DFT results

formula  space group  functional  formation energy [eV atom⁻¹]
Ba7Ca16HgBr48  Cm  r2SCAN0  -2.37